Crystal & Case & Functional & Remark & Result \\
\hline
4H-carborundum & F-C pair (F$_\text{i}$–C$_\text{i}$), in its lowest form at each charge & DFT-HSE06 & not checked against measurements & V$_{rel}$ (q = -2, E$_F$ = VBM) 17.9 Å3; relaxation volume (charge state -2, electron reservoir at the CBM) 17.1 Å3; dΔE_f/dε for (001) in-plane biaxial strain (positive in tension), q = -2, ε$_F$ = 0 at the VBM -485 meV/%; strain sensitivity of the defect formation energy under [100] uniaxial tensile stress, signed minimum over orientations (q = -2, Fermi level at VBM) -258 meV/%; formation energy change per unit tensile strain under [100] uniaxial stress, highest value over orientations, q = -2, E$_F$ at the valence band maximum -159 meV/% \\
monoclinic zirconium oxide & Sc-Nb pair (Sc$_\text{Zr}$–Nb$_\text{Zr}$), in its lowest form at each charge & DFT-HSE06 & not checked against measurements & Ω$_{rel}$ at q = 0 -4.4 Å3; dE_f/dε for biaxial strain in the (001) plane, tension positive, q = 0 86 meV/%; dE_f/dε (uniaxial stress ∥ [100], tensile ε > 0, q = 0) 26 meV/% \\